{"compound": "CoAgAl2", "space_group": "P4/mmm", "method": "MACE-MPA-0 (machine-learned potential)", "volume [Å3/atom]": 13.8}
{"compound": "alpha-tin monoxide", "space_group": "P4/nmm", "system": "ultrathin sheet, 1L", "method": "DFT-LDA", "valence band maximum below the vacuum level [eV]": 5.76, "experiment": "SnO (P4/nmm): ionisation energy 4.65 eV (film, p-type, measured in air, photoelectron spectroscopy in air)"}
{"compound": "Na2TaNbO6", "space_group": "R3", "method": "HSE06@PBE", "calculated band gap [eV]": 4.61}
{"compound": "In5P3As2", "space_group": "R3m", "system": "(11-20) surface, 4.2 Å film", "method": "PBEsol+D3(BJ)", "valence band maximum below the vacuum level [eV]": 5.25}
{"compound": "ReSTe", "space_group": "F-43m", "system": "(001) slab, 5.0 Å thick film", "method": "GGA-PBEsol", "mean nearest-neighbour (NN) spacing [angstrom]": 2.440, "film thickness (nucleus to nucleus) [angstrom]": 3.315, "shortest interatomic distance [angstrom]": 2.293}
{"compound": "Zn6Se2STe3", "space_group": "P31m", "method": "GGA-PBE", "B_0 [GPa]": 50}
{"compound": "WPt", "space_group": "P4/mmm", "system": "(101) slab, 11.4 Å thick film", "method": "optB88-vdW", "surface energy per unit area [J m-2]": 2.50}
{"compound": "1T-TiSe2", "space_group": "P-3m1", "system": "La substituting for Ti, 1 in 9", "method": "optB88-vdW", "mean density of states in a window of roughly ±0.4 eV centred on E_F [states/eV per atom]": 0.296}
{"compound": "GeSe2O6", "space_group": "P21/c", "system": "(010) slab, 7.0 Å thick film", "method": "DFT-LDA", "CBM depth below vacuum [eV]": 4.40}
{"compound": "CuAgTl2Sn4P8", "space_group": "C2", "method": "LAK", "average electron effective mass [mₑ]": 0.04}
{"compound": "SiGe", "space_group": "Cm", "system": "boron substitutional on silicon (B(Si)) (site 4 of 5), substituted fraction x = 1/15", "method": "GFN1-xTB (tight binding)", "calculated width of the largest electronic gap close to E_F [eV]": 0.262, "calculated energy of the lowest unoccupied state relative to the highest occupied state [eV]": 0.000, "experiment": "Si0.5Ge0.5 (alloy, amorphous): optical gap 1.45 eV (film, hydrogenated a-Si,Ge:H, about 50 at.% Ge, glow discharge, Tauc plot)"}
{"compound": "TiTaAl4", "space_group": "Amm2", "system": "tin substitutional on aluminum (Sn(Al)) (site 4 of 4), substituted fraction x = 1/24", "method": "revTPSS", "mean density of states in a window of roughly ±0.4 eV centred on E_F [states/eV per atom]": 0.451}
{"compound": "InGa4PAs4", "space_group": "Cm", "system": "Zn substituting for Ga (site 2 of 4), 12.5% Zn", "method": "PBEsol+D3", "calculated width of the largest electronic gap close to E_F [eV]": 0.215, "calculated energy of the lowest unoccupied state relative to the highest occupied state [eV]": 0.000}
{"compound": "rhombohedral graphite (carbon)", "system": "neutral vacancy (V(C)), 32-atom supercell", "method": "SCC-DFTB+LJ (tight binding)", "remark": "doubtful: the moment doesn't fit the electron count, so bands are partly filled on this k-mesh", "calculated width of the largest electronic gap close to E_F [eV]": 0.450, "calculated energy of the lowest unoccupied state relative to the highest occupied state [eV]": 0.000, "experiment": "undoped C (diamond, Fd-3m): band gap 5.4 eV (298 K)"}
{"compound": "InGa2AlS6", "space_group": "Cm", "system": "ultrathin sheet, 1L", "method": "HSE06@PBE", "remark": "doubtful", "CBM depth below vacuum [eV]": 4.92}
{"compound": "GaBi (gallium bismuthide)", "system": "slab cut parallel to the (110) plane, thickness ≈ 13 Å, Sb substituted for the outermost Bi", "method": "rVV10", "calculated band gap [eV]": 0.00}